When Ti3NTe [Cmcm] is calculated with vdW-DF, the density of states within about 0.4 eV of the Fermi energy is 0.725 states/eV per atom. When InSnGaTe3 [Fmm2] is calculated with BEEF-vdW, the V/N is 31.7 Å³/atom.